Si(111):H with one H on every top-layer Si atom, after uptake of 5.2 HF per nm², A = 1.15 nm² per surface cell | r2SCAN+rVV10 (remark: a rebuilt layer, which a real surface needn't reach) | mean Bader charge before the modification (surface Si bonded to 1 H of the added atoms) 0.45 e